{"formula": "MoO2Cl2 adsorbed on bare InAs(110)", "case": "coverage 0.64 per nm², intact", "xc": "ωB97M-V//r2SCAN+rVV10", "remark": "the same calculation in r2SCAN+rVV10 missed its lab check", "E_ads (negative for stable adsorption) [eV]": -1.36}
{"formula": "silicon dangling bond back-bonded to three silicon atoms near the interface of HfO2 with Si(001)", "case": "0.6 Å into the Si from interface 1, the upper (001) face of Si against HfO2, total charge 0, reaction: Si-F + H2O → Si-OH + HF", "xc": "HISS", "remark": "one path at one site in one model; the bonds that change differ from those named; an end point may not be fully relaxed; more than one step, with one saddle converged; not checked against measurements", "transition-state energy relative to the isolated neutral passivated site and gas-phase H2O [eV]": 0.92}
{"formula": "In-Ga-O in the amorphous phase (In:Ga at. ratio 3:1)", "case": "O atom (bonded to 2 In and 1 Ga at 1.85 to 2.24 Å), defect-free, quenched sample 5", "xc": "HSE06 on r2SCAN geometries", "remark": "such values missed their lab check; a learned potential made the glass", "oxygen-17 quadrupolar coupling C_Q [MHz]": 5.13}
{"formula": "Nb2O5 in the amorphous state", "case": "reaction Nb-O + NH3 → Nb-NH2 + H-O of one molecule with one Nb-O bond, at one 2 Å bond picked as typical, with the attacked Nb bonded to 6 O, and the leaving O to 2 Nb at an angle of 148° to the bond", "xc": "transition-state theory on r2SCAN+rVV10", "remark": "not checked against measurements; a learned potential made the glass; other bonds change too; includes the molecule's move from another atom, where it may react more easily; the attacked bond doesn't fully break; no tunnelling or back reaction", "log₁₀ A (pre-exponential factor A in s⁻¹, with zero-point correction, 25 °C)": 14.7, "log₁₀ A (pre-exponential factor A in s⁻¹, with zero-point correction, 400 °C)": 13.4, "log₁₀ A (pre-exponential factor A in s⁻¹, with zero-point correction, 900 °C)": 13.0}
{"formula": "Ag_Ti in C49-TiSi2(021) (Si termination, site depth 1.3 Å)", "case": "axes a < c < b, Ag relaxes off the site", "xc": "rev-vdW-DF2", "remark": "this method missed its lab check on pure metals; the real surface would probably be partly covered by its own adatoms", "Ag_Ti defect formation energy with chemical potentials from solid Ag and solid Ti [eV]": 2.51, "energy of the impurity at this site relative to the same kind of site 4.5 Å deep (negative means more stable here) [eV]": -1.61}
{"formula": "decomposition of surface-bound CF3C(O)CC(CF3)O to surface-bound CF2C(O)CC(CF3)O and fluorine adatom on Rh(100)", "xc": "harmonic transition-state theory on rev-vdW-DF2", "remark": "this method missed its lab check on barriers", "log10 k_fwd (s⁻¹) at 200 °C": 2.8, "log10 k_fwd (s⁻¹) at 300 °C": 4.6, "log10 k_fwd (s⁻¹) at 400 °C": 5.9, "common logarithm of the rate constant of the back reaction in s⁻¹ per site, at 300 °C and unit coverages": 4.4}
{"formula": "formation of SiBr3SiBrF2 from SiBr4 and SiF2 via gas-phase insertion", "xc": "transition-state theory with Eckart tunneling on PW6B95-D3(BJ)//ωB97X-D3(BJ)", "remark": "the same calculation in ωB97M-V missed its lab check on rates; may be far slower at low pressure", "log10(k∞/cm³ molecule⁻¹ s⁻¹) at 100 °C": -21.6, "log10(k∞/cm³ molecule⁻¹ s⁻¹) at 200 °C": -20.1, "log10(k∞/cm³ molecule⁻¹ s⁻¹) at 300 °C": -19.1, "log10(k∞/cm³ molecule⁻¹ s⁻¹) at 400 °C": -18.3}
{"formula": "α-cristobalite SiO2(101) with 4.9 single silanols per nm²", "case": "band of the O-H stretch of OH bonded to Si (one mode per cell) at the reacting site after the step O-H* + SiH2I2 → O-SiH2I* + HI, 1.6 nm² cell", "xc": "r2SCAN+rVV10", "remark": "the product may have lower forms", "mean bond length ⟨r⟩ of the stretching bonds [angstrom]": 0.960, "longitudinal Cartesian force constant between the bonded atoms [eV/Å²]": 50.4}
{"formula": "lone Sc atom on a substrate-free pristine 1T-PtS2 single layer", "xc": "HSE06+rVV10 on r2SCAN+rVV10 geometries", "remark": "the same calculation in r2SCAN+rVV10 missed its lab check; at its deepest site the atom has taken the place of one Pt, which it pushed off", "Eb at the lowest-energy site, relative to the free atom (positive = bound) [eV]": 5.77}
{"formula": "single Zr atom on Se-deficient freestanding monolayer 1T-HfSe2, with a closest pair of Se atoms removed from the top and bottom surfaces", "case": "where it lands, in a periodic sheet of 46 atoms", "xc": "r2SCAN+rVV10", "remark": "the spin state depends on the k-mesh", "HOMO energy referenced to vacuum at the atom-bearing face [eV]": -4.57, "E_LUMO vs. vacuum level on the side with the atom [eV]": -4.41}
{"formula": "InN (indium nitride)", "sg": "P6_3mc", "case": "wurtzite structure, in shear on (0001) along [2-1-10], other stresses relaxed", "xc": "PBEsol", "shear component of the Cauchy stress at an imposed shear strain of 1.4% [GPa]": 0.67, "shear component of the Cauchy stress at an imposed shear strain of 3.5% [GPa]": 1.67, "shear component of the Cauchy stress at an imposed shear strain of 7% [GPa]": 3.29, "shear component of the Cauchy stress at an imposed shear strain of 10.5% [GPa]": 4.80, "shear component of the Cauchy stress at an imposed shear strain of 14% [GPa]": 6.11, "shear component of the Cauchy stress at an imposed shear strain of 17.5% [GPa]": 7.20}
{"formula": "hydroxylated hexagonal La2O3(0001), with 10.0 OH per nm²", "case": "F atom (bonded to C; one of 6 alike) of intact adsorbed hexafluoroacetylacetone (enol), coverage 0.83 per nm²", "xc": "r2SCAN on r2SCAN+rVV10 geometries", "remark": "one of several forms of this termination; the surface is metastable, as it has a lower form; a bond of the surface opens", "Bader charge on F in the ground state [e]": -0.66, "peak-to-peak variation of the initial-state fluorine 1s shift among like atoms [eV]": 0.33}
{"formula": "amorphous In-Ga-Zn oxide (In:Ga:Zn = 5:1:6)", "case": "O atom (bonded to 1 Ga and 2 Zn at 1.82 to 1.94 Å), defect-free, quenched sample 6", "xc": "r²SCAN", "remark": "such values missed their lab check; a learned potential made the glass", "oxygen-17 quadrupolar coupling C_Q [MHz]": 3.06, "electric-field-gradient (EFG) asymmetry η": 0.84}
{"formula": "antiferrodistortive strontium titanate", "case": "point defect Co_Ti, charge -1, spin 2, about C1 symmetry, nucleus: Ti with 6 O at 1.88 to 2.05 Å, 3.89 Å from the atom with the most spin", "xc": "DD-PBE0 on HSE06 geometries", "remark": "not checked against measurements; the ground state is unsure; some of the distortion may be the host's own", "quadrupole coupling constant eQV_zz/h for titanium-47 [MHz]": 4.70}
{"formula": "rock salt magnesium oxide", "case": "Sc_Mg–Sc_Mg center, in its lowest form at each charge", "xc": "HSE06", "remark": "the pair may not be bound; not checked against measurements", "lowest eigenvalue of the elastic dipole tensor in charge state +2, with the Fermi level at the VBM (positive for lattice expansion) [eV]": 10.7, "middle of the three eigenvalues of the elastic dipole P, charge state q = +2, Fermi level pinned at the VBM, P > 0 for expansion [eV]": 10.8, "most positive principal value of the elastic dipole tensor for charge state +2, Fermi level pinned at the VBM (positive for an expansive defect) [eV]": 11.3}
{"formula": "bare 4H-SiC(11-20)", "case": "surface Si atom (bonded to 3 C, and to C of the adsorbate; 0.1 Å above the adsorbate-free surface's top heavy atom) beside reacted InMe3 (split into CH3In (on C and Si), CH3 (on Si) and CH3 (on C)), coverage 0.93 per nm²", "xc": "PBEsol ΔSCF on r2SCAN+rVV10 geometries", "remark": "its lab check passed, but had no case like this; other products may be lower", "EB(Si 2p3/2) (adsorbate-free surface E_vac = 0, calibrated to one experimental line) [eV]": 105.08, "Si 2p3/2 relative binding energy (substrate line set to zero) [eV]": -0.49}
{"formula": "fluorinated monoclinic HfO2(-111), with 18.3 F per nm²", "case": "C atom (bonded to O and Co; C-O 1.18 Å, C-Co 1.67 Å) of intact adsorbed CoCp(CO)2, coverage 0.76 per nm²", "xc": "HSE06 ΔSCF on r2SCAN+rVV10 geometries", "remark": "its lab check passed, but had no case like this; the surface is metastable, as it has a lower form; a bond of the surface opens; less sure, as electrons probably drifted into a level that the hole pulls down", "EB(C 1s) (adsorbate-free surface E_vac = 0, calibrated to one experimental line) [eV]": 293.46}
{"formula": "Ir (iridium)", "sg": "Fm-3m", "case": "Al_Ir–F_Ir pair (with F off-center), 108-site supercell, 4.23 Å apart, on lattice sites 3.85 Å apart, sharing no host neighbours, F beside 3 Ir", "xc": "r²SCAN", "shortest F-Ir interatomic distance [angstrom]": 2.28, "displacement of F from the ideal lattice site [angstrom]": 0.64}
{"formula": "dissociation of adsorbed NH3 into NH2* and H* on Ru(10-15) bearing 1.2 2,3-dimethyl-1,3-butadiene per nm²", "case": "1.69 nm² cell, dmbd: 2,3-dimethylbutadiene", "xc": "harmonic transition-state theory on RPBE//rev-vdW-DF2", "remark": "any barrier to entering the layer is left out", "log10 of the reactive sticking probability at 300 °C, assuming no blocking by the layer": -3.6}
{"formula": "hydroxylated α-Al2O3(0001) (15.3 bridging OH/nm²)", "case": "surface O atom (bonded to 2 Al, and to Al of the adsorbate; accepting an H bond from O; level with the adsorbate-free surface's top heavy atom) beside the adsorbed product of the step O-AlEt2* + O3 → O-AlEt(CH2CH2-OOOH)* (earlier: AlEt3 monomer binds at O-H and loses Et as C2H6), coverage 0.73 per nm²", "xc": "HSE06 ΔSCF on r2SCAN+rVV10 geometries", "remark": "its lab check passed, but had no case like this; the product may have lower forms", "EB(O 1s) (adsorbate-free surface E_vac = 0, calibrated to one experimental line) [eV]": 533.73, "O 1s relative binding energy (substrate line set to zero) [eV]": -0.42}
{"formula": "zinc blende boron nitride", "case": "point defect H_N, neutral, H relaxed off the site", "xc": "HSE06 (partly with r2SCAN force constants) + T-matrix and Boltzmann transport", "remark": "the same calculation in r2SCAN missed its lab check; from a small supercell, whose images affect the defect strongly; rough, as a distortion around the defect is nearly unstable", "300 K lattice thermal conductivity at a defect density of 1E17 cm-3 [W m-1 K-1]": 900, "lattice thermal conductivity κL (300 K, 1e18 defects/cm³) [W m-1 K-1]": 860, "300 K lattice thermal conductivity at a defect density of 1E19 cm-3 [W m-1 K-1]": 662, "lattice heat conductivity for 1 × 10²⁰ defects per cubic centimetre at 300 K [W m-1 K-1]": 310, "κph (T = 300 K, n_def = 1 × 10²¹ cm⁻³) [W m-1 K-1]": 100}
{"formula": "V2N (divanadium nitride)", "sg": "P-31m", "case": "rhenium diffusion via vacancies, on V's site, paired with a vacancy of V", "xc": "r²SCAN", "remark": "this method missed its lab check", "diffusion activation energy at constant vacancy concentration [eV]": 2.96}
{"formula": "the gas-phase ligand exchange Ti(CH3)2CpCl + Al(CH3)3 → Ti(CH3)3Cp + Al(CH3)2Cl", "xc": "transition-state theory with Eckart tunneling on r2SCAN-D4//ωB97X-D3(BJ)", "remark": "not checked against measurements; overstated, as the saddle lies below the reactants", "log10(k∞/cm³ molecule⁻¹ s⁻¹) at 100 °C": -13.5, "log10(k∞/cm³ molecule⁻¹ s⁻¹) at 200 °C": -13.5, "log10(k∞/cm³ molecule⁻¹ s⁻¹) at 300 °C": -13.8, "log10(k∞/cm³ molecule⁻¹ s⁻¹) at 400 °C": -14.1}
{"formula": "diamond cubic silicon", "case": "C_Si–Fe_i center, net spin 3 μB at charge +1 and 2 μB at charge 0, in a metastable form at charge 0", "xc": "HISS", "remark": "the pair isn't bound at some charges; such barriers missed their lab check, and real ones can be far lower", "electron capture barrier from Marcus theory (initial charge state +1) [eV]": 0.00}
{"formula": "dissociation of adsorbed C2H6 into C2H5* and H* on Al-terminated NiAl(100)", "xc": "rev-vdW-DF2", "remark": "this method missed its lab check", "reaction barrier measured from the adsorbed reactant [eV]": 0.88, "transition-state energy relative to the gas-phase reactant [eV]": 0.69}
{"formula": "OH/H-terminated Ge(100)-(2×1) (one of each per dimer, all OH on the same side of the dimer row)", "case": "C atom (in C9H21O3Ti; bonded to 3 H and C; one of 6 alike) of the adsorbed product of the step O-H* + Ti(OiPr)4 → O-Ti(OiPr)3* + iPrOH, coverage 0.78 per nm²", "xc": "r2SCAN on r2SCAN+rVV10 geometries", "remark": "the product may have lower forms", "Bader charge on C in the ground state [e]": -0.02, "final-state Bader charge of C, including the core-hole charge [e]": -1.10, "Bader electrons gained by the adsorbate upon core-hole creation (overestimates the charge transfer)": 0.10, "peak-to-peak variation of the initial-state carbon 1s shift among like atoms [eV]": 0.16}
{"formula": "Ga2O3 in the amorphous state", "case": "Ga atom (bonded to 5 O; 3.60 Å from the defect) at an O vacancy (charge 0; the missing O was bonded to 3 Ga; nearest metals Ga at 1.6 Å, Ga at 1.7 Å, Ga at 1.8 Å, Ga at 3.2 Å and Ga at 3.4 Å)", "xc": "HSE06 on r2SCAN geometries", "remark": "such values missed their lab check; a learned potential made the glass", "quadrupole interaction constant C_Q of the ⁷¹Ga nucleus [MHz]": -13.6}
{"formula": "YAG (YAG)", "case": "point defect Ag_Y", "xc": "r2SCAN with HSE06 band edges", "remark": "less sure for a partly filled d or f shell; the host's gap may be too narrow", "(1+/0) thermodynamic transition level above the valence band edge [eV]": 1.03, "(1+/0) thermodynamic transition level below the conduction band edge [eV]": 5.22, "(0/1−) thermodynamic transition level above the valence band edge [eV]": 1.87, "(0/1−) thermodynamic transition level below the conduction band edge [eV]": 4.38, "(1−/2−) thermodynamic transition level above the valence band edge [eV]": 3.09, "(1−/2−) thermodynamic transition level below the conduction band edge [eV]": 3.16}
{"formula": "perovskite BaZrO3 with 1 Sc for Zr and 1 Ta for Zr in 8 formula units", "case": "lowest arrangement found, stress-free, space group P2/m, pseudocubic axes a ≤ b ≤ c", "xc": "LDA", "remark": "not checked against measurements; its symmetry isn't settled", "cell parameter a [angstrom]": 4.118, "lattice parameter b [angstrom]": 4.125, "c-axis length [angstrom]": 4.138, "cell volume divided by the number of formula units [Å^3]": 70.29, "mean octahedron–anion–octahedron bond angle [degrees]": 173.5}
{"formula": "amorphous In-Zn oxide (In:Zn = 1:2)", "case": "O atom (bonded to 3 In and 1 Zn at 2.01 to 2.19 Å), defect-free, quenched sample 7", "xc": "HSE06 on r2SCAN geometries", "remark": "such values missed their lab check; a learned potential made the glass; the sign means little, as η is near 1", "oxygen-17 quadrupolar coupling C_Q [MHz]": -1.25}
{"formula": "alpha-gallium nitride", "case": "In_Ga–Mn_Ga center, charge +2, spin 1, about C1 symmetry", "xc": "DD-PBE0 on HSE06 geometries", "spin population summed over all Ga atoms [electrons]": 0.10, "spin population summed over all In atoms [electrons]": 0.01, "spin population summed over all Mn atoms [electrons]": 2.08, "spin population summed over all N atoms [electrons]": -0.18}
{"formula": "the reaction 2 AlH3(N(CH3)3)(g) + WO2Cl2(g) → W(s) + 2 AlCl(g) + 4/3 N(CH3)3(g) + 2 CO(g) + 6 H2(g) + 1/3 N2(g)", "xc": "CCSD(T) with measured sublimation enthalpies", "enthalpy change of the reaction at 298 K [eV]": 4.44}